Simulation summary

HSE06 run on Zr₄C₂SiSn (P6̄m2), V_C× center, 32-atom supercell, elemental reference states (remark: doubtful: it includes the strain energy of another functional's geometry) finished: defect formation enthalpy ΔHf = 3.3 eV
DD-PBE0 run on CoAsO₄ (Pnc2) finished: theoretical largest gap near EF = 2.556 eV, theoretical gap between the highest occupied and lowest unoccupied levels = 2.556 eV
HSE12 run on Zr2TiGa2 (C2/m), Nb substituting for Ti, 1 in 7 finished: D(E) averaged from about 0.4 eV below to about 0.4 eV above EF = 0.557 states/eV per atom
GFN1-xTB (tight binding) run on InAlGaP₂As (C2) finished: aggregate compressional wave velocity VP = 5.082 km/s, polycrystalline transverse sound velocity = 2.635 km/s, θD from the mean sound velocity = 307.4 K
HSE06 run on Ag5Al (Cmmm), (010) surface, 6.0 Å film finished: theoretical electronic band gap = 0.0 eV
r²SCAN run on LaPdAg2In4 (R-3m), (10-10) surface, 5.4 Å film finished: mean NN distance = 2.874 Å, separation of the film's two opposite outermost atomic planes = 5.150 Å, minimum nearest-neighbour distance = 2.731 Å
PET-OMat-S (machine-learned potential) run on ZnIn₂Se₃S (Cm) finished: formation energy from the elements = -0.6 eV atom⁻¹
vdW-DF2 run on Ba₂MoO₄ (I4/mmm), V_O× center (next to 2 Mo), 35-atom supercell, elemental reference states (remark: doubtful: it includes the strain energy of another functional's geometry) finished: defect formation enthalpy ΔHf = 6.1 eV
HSE06 run on BaPt₂GeBi (010) surface (P2₁/m), 4.7 Å slab finished: D(E) averaged from about 0.2 eV below to about 0.2 eV above EF = 0.471 states/eV per atom
HSE06 run on Be3ZnO4 (I-42m), (100) surface, 8.0 Å film finished: CBM depth below vacuum = 5.7 eV
GAM run on FeSi₂ (Cmce) finished: theoretical largest gap near EF = 0.538 eV, theoretical gap between the highest occupied and lowest unoccupied levels = 0.538 eV [experiment: band gap 0.83 eV (β, single crystal, indirect, p-type, extrapolated to 0 K, exciton binding energy of 12.6 meV assumed, optical absorption)]
r2SCAN+rVV10 run on MgSnO2 (Ama2), (010) surface, 9.3 Å film finished: CBM depth below vacuum = 2.5 eV
PBEsol run on Ni₂InGa₂ (0001) surface (P3̄m1), 9.7 Å slab finished: E_vac − EF = 4.6 eV
rev-vdW-DF2 run on MoMnFeAl (F-43m), (110) surface, 6.1 Å film finished: theoretical electronic band gap = 0.0 eV
r²SCAN run on BaFe2Si2 (I4/mmm), (101) surface, 7.6 Å film finished: total magnetic moment per atom = 1.0 μ_B/atom
r2SCAN+rVV10 run on Nb2WMo (P4/mmm), (110) surface, 6.8 Å film finished: E_vac − EF = 4.8 eV
r²SCAN run on Sc₂CoGa (Fm3̄m), V_Co× center, 32-atom supercell, elemental reference states (remark: not the ground state) finished: defect formation enthalpy ΔHf = 0.9 eV
r2SCAN+D3(BJ) run on SrBiSe₂F (P4/nmm) finished: formation energy from the elements = -2.0 eV atom⁻¹
optB88-vdW run on SrInAlGe2 (P3m1), (11-20) surface, 6.5 Å film finished: E_vac − EF = 4.0 eV
PBEsol run on La₂BiTe (I4₁/amd) finished: lowest zone-centre optic mode frequency (negative when imaginary) = 46.94 1/cm
r²SCAN run on K₂IrO₄ (001) surface (C2/m), 17.4 Å slab finished: D(E) averaged from about 0.2 eV below to about 0.2 eV above EF = 0.390 states/eV per atom, spin polarisation in the vicinity of the Fermi level = 98.45 %, maximum atom-resolved spin moment = 0.417 μ_B
LDA run on thortveitite-type In₂Si₂O₇, Pd_In center, substituted fraction x = 1/6 finished: total magnetic moment per cell = 1 μ_B, maximum atom-resolved spin moment = 0.588 μ_B
r²SCAN run on TiTa₆W (Pm3̄) finished: D(E) averaged from about 0.4 eV below to about 0.4 eV above EF = 0.912 states/eV per atom
PET-MAD-S 1.6 (machine-learned potential) run on IrRh₂Al₃ (P4/mmm) finished: formation energy from the elements = -1.1 eV atom⁻¹